According to PBEsol+DMFT, Co substituting for Al in γ′-Ni3Al (space group Pm-3m) (1 in 8) has a largest long-lived d-shell local moment in the paramagnetic state of 1.467 μB and a largest instantaneous d-electron local moment of 1.839 μB.
According to LDA, ZrPdTe<sub>4</sub> (space group P-3m1, no. 164) has a DOS within ~0.4 eV of E<sub>F</sub> of 0.472 states/eV per atom.
At the HSE level, Ga substituting for Si (site 1 of 2) in HfWSi2C4 (space group P3m1) (1 in 8) (remark: doubtful: it includes the strain energy of another functional's geometry) shows a substitutional energy of 1.43 eV.
At the PBE0 level, Cs<sub>3</sub>MnF<sub>7</sub> (space group P4/mbm, no. 127) shows a theoretical largest energy gap near the Fermi level of 5.081 eV, a theoretical electronic gap between occupied and empty levels of 5.081 eV and a highest spin moment of any atom of 2.658 μB.
According to r²SCAN, V<sub>Rh</sub><sup>0</sup> in Sc<sub>2</sub>RhZn (space group Fm-3m, no. 225) (32-atom cell) has a mean radial shift ⟨Δr⟩ of the defect's first neighbours (negative if inward) of -0.012 angstrom and a largest host-atom relaxation distance of 0.036 angstrom.
At the GGA-PBEsol level, ordered Mg<sub>0.5</sub>Cd<sub>0.25</sub>Zn<sub>0.25</sub>O (space group P3m1, no. 156) shows a theoretical smallest valence-to-conduction band gap at the same k-point of 0.782 eV.
According to HSE, ScPt<sub>2</sub>Zn (space group I-4m2, no. 119) has a DOS within ~0.2 eV of E<sub>F</sub> of 0.262 states/eV per atom and an average v<sub>F</sub> of 7.444 10⁵ m/s.
According to PET-OMat-S (machine-learned potential), Pt<sub>4</sub>Ni<sub>3</sub>PdAu<sub>4</sub>Ga<sub>4</sub> (space group I4mm, no. 107) has a compression modulus of 161 GPa.
At the r²SCAN-L level, Cl<sub>F</sub> in elpasolite-type K<sub>2</sub>LiFeF<sub>6</sub> (space group Fm-3m, no. 225) (1 in 24) shows a net spin magnetisation per cell of 20 μB and a highest spin moment of any atom of 4.135 μB.
At the HSE level, ZnSe (space group R3m, no. 160) shows a theoretical smallest valence-to-conduction band gap at the same k-point of 2.476 eV. When ZnSe (F-43m) is measured, the band gap is 2.7 eV (bulk).
According to HSE03, the (10-10) surface of Zr<sub>8</sub>NO<sub>2</sub> (space group P-3m1, no. 164) (11.7 Å film) has a DOS within ~0.2 eV of E<sub>F</sub> of 0.723 states/eV per atom.
According to SevenNet-l3i5 (machine-learned potential), the (11-20) surface of BaGdO<sub>2</sub> (space group R-3m, no. 166) (3.5 Å film) has a specific surface energy of 0.26 J/m².
At the r²SCAN level, Cd substituting for Ti in LiNbO3-type MgTiO3 (space group R3c) (1 in 8) shows a strong-absorption onset (α = 10 μm⁻¹) of 0.779 eV, a reflectance at 589 nm of 9.076 %, a n at 589 nm of 1.830, an extinction coefficient k at 589 nm of 0.204, a n at 193 nm of 2.016 and an extinction coefficient k at 193 nm of 0.709.
At the SOGGA level, KPtF<sub>6</sub> (space group R-3m, no. 166) (remark: doubtful: it includes the strain energy of another functional's geometry) shows an E<sub>form</sub> of -1.72 eV per atom.
At the HSE level, AuCu<sub>4</sub>Mg<sub>4</sub> (space group I4/mmm, no. 139) shows an E<sub>form</sub> of -0.14 eV per atom.
At the MS-B86bl level, Au<sub>Mg</sub> (site 1 of 2) in ordered Mg<sub>0.25</sub>Cd<sub>0.75</sub>S<sub>0.375</sub>Se<sub>0.625</sub> (space group Cm, no. 8) (1 in 4) (remark: doubtful: the moment doesn't fit the electron count, so bands are partly filled on this k-mesh) shows a net spin magnetisation per cell of 0.797 μB and a highest spin moment of any atom of 0.200 μB.
At the r²SCAN level, the (11-20) surface of ZnGeN<sub>2</sub> (space group R3m, no. 160) (6.4 Å film) shows an average nearest-neighbor distance of 1.838 angstrom, a slab thickness between the outermost nuclei of 5.297 angstrom and a minimum atomic pair distance r<sub>min</sub> of 1.742 angstrom.
At the optB88-vdW level, V<sub>Nb</sub><sup>0</sup> (15-fold site) in Nb<sub>6</sub>CP<sub>2</sub> (space group C2/m, no. 12) (27-atom cell, from the pure elements) (remark: doubtful: it includes the strain energy of another functional's geometry) shows an E<sub>form</sub> of 2.60 eV.
At the vdW-DF-cx level, V<sub>Nb</sub><sup>0</sup> (site 1 of 2) in Nb<sub>6</sub>C<sub>3</sub>N (space group R3, no. 146) (40-atom cell) shows a DOS within ~0.4 eV of E<sub>F</sub> of 0.459 states/eV per atom.
According to r²SCAN, As<sub>Sb</sub><sup>0</sup> in Al<sub>6</sub>As<sub>5</sub>Sb (space group Pmm2, no. 25) (48-atom cell, from the pure elements) has an E<sub>form</sub> of -0.87 eV.
According to LDA, H<sub>i</sub><sup>0</sup> in SrY<sub>2</sub>Te<sub>4</sub> (space group P2/m, no. 10) (28-atom cell, from the pure elements) (remark: doubtful: it includes the strain energy of another functional's geometry) has an E<sub>form</sub> of 1.18 eV.
At the r²SCAN level, BaRuRhP<sub>2</sub> (space group I-4m2, no. 119) shows a DOS within ~0.2 eV of E<sub>F</sub> of 0.332 states/eV per atom.
At the r²SCAN level, the (1 0 0) surface of RhAsS (space group Pmn2<sub>1</sub>, no. 31) (9.1 Å film) shows a work function φ of 5.12 eV.
According to r²SCAN, Mg<sub>2</sub>Si (space group P-62m, no. 189) has a DOS within ~0.2 eV of E<sub>F</sub> of 0.188 states/eV per atom.
According to vdW-DF2, rock-salt MgSe (space group Fm-3m) has a strong-absorption onset (α = 10 μm⁻¹) of 3.184 eV, a reflectance at 589 nm of 24.26 %, a n at 589 nm of 2.941, an extinction coefficient k at 589 nm of 0.026, a n at 193 nm of 2.603 and an extinction coefficient k at 193 nm of 1.924. When MgSe (Fm-3m) is measured, the refractive index is 2.44 (rock salt, at 589 nm).
At the MACE-MPA-0 (machine-learned potential) level, Y<sub>2</sub>OBr<sub>2</sub> (space group C2/m, no. 12) (remark: doubtful: it includes the strain energy of another functional's geometry) shows an E<sub>form</sub> of -2.36 eV per atom.
According to r²SCAN, PbRuTeO<sub>6</sub> (space group P312, no. 149) has a magnetic moment per atom of 0.22 μ_B/atom.
According to LDA, the (0 0 1) surface of Bi<sub>2</sub>O<sub>2</sub>Se (space group C2/c, no. 15) (5.7 Å film) has a specific surface energy of 0.61 J/m².
According to HSE, Cs2Tl3I4Br (space group C2/m) has an E<sub>form</sub> of -1.21 eV per atom.
According to BEEF-vdW, Ni<sub>Se</sub><sup>0</sup> in NbNi<sub>2</sub>Te<sub>2</sub>Se (space group P-1, no. 2) (36-atom cell) has a DOS within ~0.4 eV of E<sub>F</sub> of 0.677 states/eV per atom.
At the r²SCAN level, a neutral Zr vacancy (site 2 of 3) in Zr5Ru (space group P4/mmm) (24-atom cell, Zr-rich) shows an E<sub>form</sub> of 3.18 eV.
At the HSEsol level, a sheet of ordered InTe<sub>0.25</sub>Se<sub>0.375</sub>S<sub>0.375</sub> (remark: doubtful) shows an EA of 4.13 eV.